First-principles data

Calculations on a 2D sheet of Ba3O6S with PBE0@PBE yield an ionisation energy of 5.95 eV. Calculations on a 2D sheet of ordered W0.5Mo0.5Se2 with HSE06@PBE yield an ionisation energy of 5.35 eV. With PBEsol, we obtain for a 2D sheet of MoS3Se3W2 (remark: doubtful) an ionisation energy of 5.36 eV. With rSCAN, we obtain for a 2D sheet of tungsten(IV) sulfide (WS2) (+2% in-plane biaxial strain) an ionisation energy of 5.83 eV. Calculations on a 2D sheet of Cl6CoIr with LDA yield an ionisation energy of 6.37 eV. Calculations on a 2D sheet of Ge2S5Sc2 with r2SCAN yield an ionisation energy of 6.25 eV. Calculations on a 2D sheet of stannic sulfide (SnS2) with PBEsol yield an ionisation energy of 6.73 eV. With HSEsol, we obtain for a 2D sheet of Cl3I3PbTi (-0.8% in-plane biaxial strain) an ionisation energy of 7.00 eV.